GGA-PBEsol run on Au2CuIn4 (#166) finished: DOS near EF (about ±0.2 eV) = 0.380 states/eV per atom
r²SCAN run on GaAs (P63/mmc), on the lattice of AlAs finished: DOS near EF (about ±0.2 eV) = 0.383 states/eV per atom, mean Fermi speed = 7.676 10⁵ m/s, orientationally averaged unscreened plasma frequency = 6.649 eV, bare in-plane plasma frequency ωp,ab = 6.348 eV, c-axis Drude plasma frequency = 7.213 eV, direction-averaged ρλ = 11.25 10⁻¹⁶ Ω m²
r2SCAN+rVV10 run on Pt3SSe4Te (#156), (0001)-plane biaxial strain: +1% finished: DOS near EF (about ±0.2 eV) = 0.259 states/eV per atom
r²SCAN run on LaCr2Si2C (P4/mmm), +1% uniaxial strain along [001], other dimensions held finished: DOS near EF (about ±0.2 eV) = 0.574 states/eV per atom, E_strain = 1.229 meV atom⁻¹, σ_uniaxial (tensile > 0) = 2.617 GPa
HSE run on YZr2Cu (P4mm) finished: DOS near EF (about ±0.2 eV) = 0.713 states/eV per atom, mean Fermi speed = 3.150 10⁵ m/s
r²SCAN run on BaMg2Cu2 (I4/mmm), +1.5% uniaxial strain along [001] finished: DOS near EF (about ±0.2 eV) = 0.533 states/eV per atom
HSE run on BaCaCuAg (Amm2), on the lattice of BaCaAuAg finished: DOS near EF (about ±0.2 eV) = 0.571 states/eV per atom, mean Fermi speed = 4.658 10⁵ m/s
GGA-PBEsol run on Cu2NbNi (#59) finished: DOS near EF (about ±0.2 eV) = 0.617 states/eV per atom, GH = 70.28 GPa, VRH-averaged elastic modulus E = 188.5 GPa, polycrystalline Poisson's ratio ν (Hill average) = 0.341, longitudinal sound velocity vl (polycrystalline) = 5.631 km s⁻¹, transverse wave speed cT in a polycrystalline solid = 2.768 km s⁻¹
LDA+SOC run on C4Nb2SiTi (#156) finished: DOS near EF (about ±0.2 eV) = 0.489 states/eV per atom
GGA-PBEsol run on CuNb4Sn (#97), in the unit cell of Nb4CuGa finished: DOS near EF (about ±0.2 eV) = 0.732 states/eV per atom
WC run on CTaTi2 (#194) finished: DOS near EF (about ±0.2 eV) = 0.934 states/eV per atom
LDA run on ordered VS1.5Te0.5 (#156), in the unit cell of Ge2S3Te finished: DOS near EF (about ±0.2 eV) = 0.841 states/eV per atom, electron spin polarization in an energy window around EF = 9.23 %, maximum spin magnetic moment on a single atom = 0.817 μ_B
GGA-PBEsol run on AlNi2Rh (#123), in the unit cell of Pt2RhAl finished: DOS near EF (about ±0.2 eV) = 1.216 states/eV per atom, mean Fermi speed = 2.498 10⁵ m/s, electron spin polarization in an energy window around EF = -26.23 %, maximum spin magnetic moment on a single atom = 0.431 μ_B
r²SCAN run on C15 Cr2Ta, (111)-plane biaxial strain: +0.75% finished: DOS near EF (about ±0.2 eV) = 0.860 states/eV per atom, E_strain = 1.810 meV atom⁻¹, average in-plane stress (σxx + σyy)/2 (tensile > 0) = 2.808 GPa
optB86b-vdW+SOC run on Fe3OPd (#221) finished: DOS near EF (about ±0.2 eV) = 0.910 states/eV per atom, maximum spin magnetic moment on a single atom = 2.565 μ_B, magnitude of the largest atomic orbital magnetic moment = 0.069 μ_B
vdW-DF3-opt2 run on C2NbSiTa2 (#107) finished: DOS near EF (about ±0.2 eV) = 0.283 states/eV per atom